Calculated properties

compound; system; theory; remark; result
free-standing (-101) slab of monoclinic (P21/c) HfO2 with 8 cation layers; 3 H2O(ads) per side per cell, cell area 35 Å²; one-shot HSE06 on r2SCAN+rVV10 orbitals and geometries; "this method missed its lab check; sensitive to the arrangement of H; the k-mesh can miss a band edge"; ionisation energy (from the bulk band edge, mean of both faces) 7.04 eV
unsupported 6-cation-layer ZrO2 (010) slab cleaved from the centrosymmetric orthorhombic Pbcn phase; indices in the a, b, c = 5.0, 5.6, 5.2 Å setting, adsorbate-free; HSE06 on r2SCAN+rVV10 geometries; "this method missed its lab check; the Pbcn crystal isn't quite a minimum; it may have no barrier to the lower form; only metastable; the k-mesh can miss a band edge"; ionisation energy (from the bulk band edge, mean of both faces) 5.81 eV
free-standing (001) slab of monoclinic (P21/c) Hf0.5Zr0.5O2 with 6 cation layers; 2×1 lateral cell, Hf and Zr alternating plane by plane, bare surfaces, 2 La on Hf sites and 1 O vacancy per 53 Å² cell, dopants in the second cation layer in from the face with the lower vacuum level before doping; one-shot HSE06 on r2SCAN+rVV10 orbitals and geometries; "not checked against measurements; the doped film is only metastable; the k-mesh can miss a band edge"; "ionisation energy (face with the higher vacuum level before doping) 8.69 eV; ionisation energy (face with the lower vacuum level before doping) 7.38 eV; electron affinity (face with the higher vacuum level before doping) 3.46 eV; electron affinity (face with the lower vacuum level before doping) 2.15 eV; theoretical band gap (counting any surface states) 5.23 eV"
free-standing (-111) slab of monoclinic (P21/c) Hf0.5Zr0.5O2 with 6 cation layers; Hf and Zr in alternate planes, bare, doped with 1 Ta for Hf and 1 N for O per 44 Å² cell, dopants in the outermost cation layer; r2SCAN+rVV10; "not checked against measurements; the k-mesh can miss a band edge"; "ionisation energy (face near the dopants) 6.56 eV; ionisation energy (far face) 6.84 eV; electron affinity (face near the dopants) 2.74 eV; electron affinity (far face) 3.02 eV; theoretical band gap (counting any surface states) 3.82 eV"
isolated slab of 4 cation layers cleaved from bulk rutile GeO2 (P42/mnm) along the (110) plane; cell: 2×1, cell area: 36 Å², NH3 uptake: 2 per face per cell; one-shot HSE06 on r2SCAN+rVV10 orbitals and geometries; "this method missed its lab check; sensitive to the arrangement of H; the k-mesh can miss a band edge"; ionisation energy (from the bulk band edge, mean of both faces) 6.77 eV
free-standing (001) slab of monoclinic (P21/c) ZrO2 with 6 cation layers; 2×1 surface cell, unpassivated surfaces, 2 Sm_Zr and 1 V_O per 54 Å² supercell, dopants in the first (outermost) cation layer; one-shot HSE06 on r2SCAN+rVV10 orbitals and geometries; "not checked against measurements; the k-mesh can miss a band edge; 4f levels left out"; "ionisation energy (face near the dopants) 7.28 eV; ionisation energy (far face) 8.66 eV; electron affinity (face near the dopants) 2.48 eV; electron affinity (far face) 3.85 eV; theoretical band gap (counting any surface states) 4.81 eV"
free-standing (001) slab of monoclinic (P21/c) HfO2 with 6 cation layers; 2×1 cell, bare faces, 1 calcium in place of hafnium and 1 oxygen vacancy per 53 Å² cell, dopants in the middle layers; r2SCAN+rVV10; "not checked against measurements; the k-mesh can miss a band edge"; "ionisation energy (face with the higher vacuum level) 7.41 eV; ionisation energy (face with the lower vacuum level) 7.13 eV; electron affinity (face with the higher vacuum level) 3.69 eV; electron affinity (face with the lower vacuum level) 3.41 eV; theoretical band gap (counting any surface states) 3.72 eV"
a free-standing (100) film of 6 cation layers cut from polar orthorhombic (Pca21) ZrO2; polar axis c, 1×2 cell, bare, doped with 1 Y for Zr and 1 interstitial H per 51 Å² cell, dopants in the outermost cation layer; one-shot HSE06 on r2SCAN+rVV10 orbitals and geometries; "not checked against measurements; the doped film is only metastable; the k-mesh can miss a band edge"; "ionisation energy (face near the dopants) 7.23 eV; ionisation energy (far face) 8.35 eV; electron affinity (face near the dopants) 2.01 eV; electron affinity (far face) 3.13 eV; theoretical band gap (counting any surface states) 5.22 eV"
a free-standing (111) film of 5 cation layers cut from non-polar orthorhombic (Pbcn) Hf0.5Zr0.5O2; indexed on a 4.9 × 5.7 × 5.2 Å cell, Hf and Zr in alternate planes, with 1 HF taken up on each face per 48 Å² cell; r2SCAN+rVV10; "the same calculation in HSE06 missed its lab check; it may have no barrier to the lower form; sensitive to the arrangement of H; only metastable; the k-mesh can miss a band edge"; "ionisation energy (from the bulk band edge, face with the higher vacuum level) 8.05 eV; ionisation energy (from the bulk band edge, face with the lower vacuum level) 7.95 eV"
polar o-phase (Pca21) ZrO2 (001) film with 6 layers of metal ions and vacuum on both sides; polar axis along c, 1×2 supercell (53 Å²) with 2 OH⁻ adsorbed on the positive surface and 2 H⁺ on the negative surface, 1 Mg substituting for Zr and 1 oxygen vacancy, dopants in the outermost cation layer of the negative polar surface; r2SCAN+rVV10; "not checked against measurements; sensitive to the arrangement of H; the k-mesh can miss a band edge"; "ionisation energy (polarization's positive face) 6.45 eV; ionisation energy (polarization's negative face) 6.58 eV; electron affinity (polarization's positive face) 2.67 eV; electron affinity (polarization's negative face) 2.80 eV; theoretical band gap (counting any surface states) 3.78 eV"
polar o-phase (Pca21) ZrO2 (010) film with 6 layers of metal ions and vacuum on both sides; P ∥ c, bare 2×1 surface cell (54 Å²), 1 Ge_Zr in the middle of the film; r2SCAN+rVV10; "not checked against measurements; the k-mesh can miss a band edge"; "ionisation energy (face with the higher vacuum level) 8.04 eV; ionisation energy (face with the lower vacuum level) 7.85 eV; electron affinity (face with the higher vacuum level) 4.33 eV; electron affinity (face with the lower vacuum level) 4.14 eV; theoretical band gap (counting any surface states) 3.71 eV"
free-standing slab model of the anatase (I41/amd) TiO2 (101) surface containing 6 cation layers; 1 Ce (on Ti) per 39 Å² 2×1 cell, clean faces, dopants in the first cation layer; r2SCAN+rVV10; "not checked against measurements; the k-mesh can miss a band edge"; "ionisation energy (face near the dopants) 6.21 eV; ionisation energy (far face) 7.69 eV; electron affinity (face near the dopants) 3.96 eV; electron affinity (far face) 5.43 eV; theoretical band gap (counting any surface states) 2.25 eV"
isolated slab of 6 cation layers cleaved from bulk rutile TiO2 (P42/mnm) along the (110) plane; 2×1 surface cell, unpassivated surfaces, 2 Sm_Ti and 1 V_O per 38 Å² supercell, dopants in the first (outermost) cation layer; one-shot HSE06 on r2SCAN+rVV10 orbitals and geometries; "not checked against measurements; includes a lasting rearrangement of the host; the k-mesh can miss a band edge; 4f levels left out"; "ionisation energy (face near the dopants) 7.87 eV; ionisation energy (far face) 8.26 eV"
a free-standing (001) film of 6 cation layers cut from antipolar orthorhombic (Pbca) Hf0.5Zr0.5O2; indexed on a 10.0 × 5.2 × 5.1 Å cell, Hf and Zr in alternate planes, bare, doped with 2 Y for Hf and 1 O vacancy per 53 Å² cell, dopants in the middle layers; r2SCAN+rVV10; "not checked against measurements; the k-mesh can miss a band edge"; "ionisation energy (face with the higher vacuum level) 7.05 eV; ionisation energy (face with the lower vacuum level) 6.55 eV; electron affinity (face with the higher vacuum level) 3.14 eV; electron affinity (face with the lower vacuum level) 2.65 eV; theoretical band gap (counting any surface states) 3.91 eV"
a free-standing (100) film of 6 cation layers cut from polar orthorhombic (Pca21) HfO2; polar axis c, 1×2 cell, bare, doped with 1 Ta for Hf and 1 N for O per 51 Å² cell, dopants in the second cation layer; one-shot HSE06 on r2SCAN+rVV10 orbitals and geometries; "not checked against measurements; the doped film is only metastable; the k-mesh can miss a band edge"; "ionisation energy (face near the dopants) 8.33 eV; ionisation energy (far face) 8.45 eV; electron affinity (face near the dopants) 3.05 eV; electron affinity (far face) 3.17 eV; theoretical band gap (counting any surface states) 5.28 eV"
(0001) slab in vacuum with 7 cation layers cleaved from bulk wurtzite AlN (space group P6_3mc); 2×2 cell, 3 OH⁻ on the positive face and 3 H⁺ on the negative face, 1 In substituting Al per 33 Å² cell, dopants in the outermost cation layer of the negative face; one-shot HSE06 on r2SCAN+rVV10 orbitals and geometries; "not checked against measurements; sensitive to the arrangement of H; the k-mesh can miss a band edge"; "ionisation energy (polarization's positive face) 6.02 eV; ionisation energy (polarization's negative face) 4.14 eV; electron affinity (polarization's positive face) 2.81 eV; electron affinity (polarization's negative face) 0.92 eV; theoretical band gap (counting any surface states) 3.22 eV"
free-standing 6-cation-layer (0001) slab of hexagonal P-3m1 La2O3; 1 yttrium in place of lanthanum per 53 Å² cell, outermost cation layer, clean surfaces, 2×2, Miller indices from a 3.9×3.9×6.1 Å cell; r2SCAN+rVV10; "not checked against measurements; the k-mesh can miss a band edge"; "ionisation energy (face near the dopants) 5.58 eV; ionisation energy (far face) 5.70 eV; electron affinity (face near the dopants) 1.21 eV; electron affinity (far face) 1.34 eV; theoretical band gap (counting any surface states) 4.37 eV"
a free-standing (110) film of 6 cation layers cut from rutile (P42/mnm) TiO2; 2×1 cell, bare, doped with 2 Sc for Ti and 1 O vacancy per 38 Å² cell, dopants in the outermost cation layer; one-shot HSE06 on r2SCAN+rVV10 orbitals and geometries; "not checked against measurements; the k-mesh can miss a band edge"; "ionisation energy (face near the dopants) 7.58 eV; ionisation energy (far face) 8.25 eV"
polar o-phase (Pca21) ZrO2 (111) film with 6 layers of metal ions and vacuum on both sides; P along c, 1 × (+OH⁻ positive face, +H⁺ negative face), 2 Al-for-Zr substitution and 1 V_O per 46 Å² surface cell, dopants in the first cation layer at the P-head face; r2SCAN+rVV10; "not checked against measurements; includes a lasting rearrangement of the host; sensitive to the arrangement of H; the k-mesh can miss a band edge"; "ionisation energy (polarization's positive face) 7.21 eV; ionisation energy (polarization's negative face) 6.00 eV; electron affinity (polarization's positive face) 3.22 eV; electron affinity (polarization's negative face) 2.01 eV; theoretical band gap (counting any surface states) 3.99 eV"
substrate-free cubic CeO2 film (Fm-3m fluorite phase, (100) orientation, 6 cation layers); 1 HCl(ads) per side per cell, cell area 29 Å²; one-shot HSE06 on r2SCAN+rVV10 orbitals and geometries; "this method missed its lab check; sensitive to the arrangement of H; the k-mesh can miss a band edge"; ionisation energy (from the bulk band edge, mean of both faces) 8.77 eV
isolated slab of 6 cation layers cleaved from bulk rutile GeO2 (P42/mnm) along the (110) plane; bare 2×1 supercell of 36 Å² with 1 Si substituting for Ge, dopants at mid-film; r2SCAN+rVV10; "not checked against measurements; the k-mesh can miss a band edge"; "ionisation energy (face with the higher vacuum level) 8.24 eV; ionisation energy (face with the lower vacuum level) 8.19 eV; electron affinity (face with the higher vacuum level) 6.02 eV; electron affinity (face with the lower vacuum level) 5.97 eV; theoretical band gap (counting any surface states) 2.22 eV"
free-standing rock-salt (Fm-3m) MgO(100) slab with 7 cation layers; 1 Zn (on Mg) per 79 Å² 3×3 cell, clean faces, dopants in the first cation layer; one-shot HSE06 on r2SCAN+rVV10 orbitals and geometries; "not checked against measurements; the k-mesh can miss a band edge"; "ionisation energy (face near the dopants) 6.05 eV; ionisation energy (far face) 5.98 eV; electron affinity (face near the dopants) 1.26 eV; electron affinity (far face) 1.19 eV; theoretical band gap (counting any surface states) 4.79 eV"
a free-standing (111) film of 6 cation layers cut from polar orthorhombic (Pca21) Hf0.5Zr0.5O2; polar axis c, Hf and Zr in alternate planes, with 1 × (OH⁻ added on the positive face and H⁺ added on the negative face), doped with 1 Sr for Hf and 1 O vacancy per 45 Å² cell, dopants in the middle layers; r2SCAN+rVV10; "not checked against measurements; the doped film is only metastable; sensitive to the arrangement of H; the k-mesh can miss a band edge"; "ionisation energy (polarization's positive face) 6.58 eV; ionisation energy (polarization's negative face) 4.89 eV; electron affinity (polarization's positive face) 3.22 eV; electron affinity (polarization's negative face) 1.53 eV; theoretical band gap (counting any surface states) 3.36 eV"
(100)-oriented freestanding β-Ga2O3 (C2/m) film 6 cation layers thick; indexed with a = 12.2 Å, b = 3.0 Å, c = 5.8 Å, (2×1) slab, each surface with 5 adsorbed H2O per 35 Å²; one-shot HSE06 on r2SCAN+rVV10 orbitals and geometries; "this method missed its lab check; some molecules are loosely bound and turn easily; sensitive to the arrangement of H; the k-mesh can miss a band edge"; "ionisation energy (from the bulk band edge, face with the higher vacuum level) 6.60 eV; ionisation energy (from the bulk band edge, face with the lower vacuum level) 6.54 eV"
a free-standing (110) film of 6 cation layers cut from rutile (P42/mnm) TiO2; 2×1 cell, bare, doped with 1 Mg for Ti and 1 O vacancy per 38 Å² cell, dopants in the second cation layer; r2SCAN+rVV10; "not checked against measurements; the k-mesh can miss a band edge"; "ionisation energy (face near the dopants) 6.83 eV; ionisation energy (far face) 7.59 eV; electron affinity (face near the dopants) 4.69 eV; electron affinity (far face) 5.45 eV; theoretical band gap (counting any surface states) 2.14 eV"
isolated slab of 6 cation layers cleaved from bulk rutile TiO2 (P42/mnm) along the (110) plane; 1 La_Ti and 1 H_i in a bare 2×1 cell of 38 Å², dopants in the innermost layers; r2SCAN+rVV10; "not checked against measurements; the k-mesh can miss a band edge"; "ionisation energy (face with the higher vacuum level) 7.77 eV; ionisation energy (face with the lower vacuum level) 5.99 eV; electron affinity (face with the higher vacuum level) 6.75 eV; electron affinity (face with the lower vacuum level) 4.96 eV; theoretical band gap (counting any surface states) 1.03 eV"
a free-standing (100) film of 7 cation layers cut from rock salt (Fm-3m) MgO; 3×3 cell, bare, doped with 1 Sr for Mg per 79 Å² cell, dopants in the outermost cation layer; r2SCAN+rVV10; "not checked against measurements; the k-mesh can miss a band edge"; "ionisation energy (face near the dopants) 4.43 eV; ionisation energy (far face) 5.48 eV; electron affinity (face near the dopants) 0.89 eV; electron affinity (far face) 1.94 eV; theoretical band gap (counting any surface states) 3.54 eV"
free-standing (-111) slab of monoclinic (P21/c) ZrO2 with 6 cation layers; bare, 1 Sn_Zr per 44 Å² cell, dopants in the middle layers; one-shot HSE06 on r2SCAN+rVV10 orbitals and geometries; "not checked against measurements; the k-mesh can miss a band edge"; "ionisation energy (mean of both faces) 7.59 eV; electron affinity (mean of both faces) 2.75 eV; theoretical band gap (counting any surface states) 4.85 eV"
isolated slab of 4 cation layers cleaved from bulk rutile SnO2 (P42/mnm) along the (110) plane; cell: 2×1, cell area: 43 Å², HF uptake: 2 per face per cell; r2SCAN+rVV10; "the same calculation in HSE06 missed its lab check; sensitive to the arrangement of H; the k-mesh can miss a band edge"; ionisation energy (from the bulk band edge, mean of both faces) 8.52 eV
free-standing 4-cation-layer (0001) slab of hexagonal P-3m1 La2O3; indexed with a = 3.9 Å, b = 3.9 Å, c = 6.1 Å, (2×2) slab, each surface with 3 adsorbed NH3 per 53 Å²; r2SCAN+rVV10; "not checked against measurements; sensitive to the arrangement of H; the k-mesh can miss a band edge"; ionisation energy (mean of both faces) 4.00 eV
a free-standing (100) film of 6 cation layers cut from rutile (P42/mnm) TiO2; 2×2 cell, with 5 HF taken up on each face per 54 Å² cell; one-shot HSE06 on r2SCAN+rVV10 orbitals and geometries; "not checked against measurements; some molecules are loosely bound and turn easily; sensitive to the arrangement of H; the k-mesh can miss a band edge"; ionisation energy (mean of both faces) 8.02 eV
a free-standing (101) film of 6 cation layers cut from tetragonal (P42/nmc) Hf0.5Zr0.5O2; indexed on a 3.6 × 3.6 × 5.2 Å cell, Hf and Zr in alternate planes, bare, doped with 1 Be for Hf and 1 O vacancy per 45 Å² cell, dopants in the middle layers; r2SCAN+rVV10; "not checked against measurements; the doped film is only metastable; the k-mesh can miss a band edge"; "ionisation energy (face with the higher vacuum level) 7.14 eV; ionisation energy (face with the lower vacuum level) 6.77 eV; electron affinity (face with the higher vacuum level) 2.94 eV; electron affinity (face with the lower vacuum level) 2.56 eV; theoretical band gap (counting any surface states) 4.21 eV"